Computed values

ZnSrOTe (space group Pnma) | r2SCAN | volume: 24 Å³ per atom
AuCuPd3 (space group C2/c) | r2SCAN | volume: 15 Å³ per atom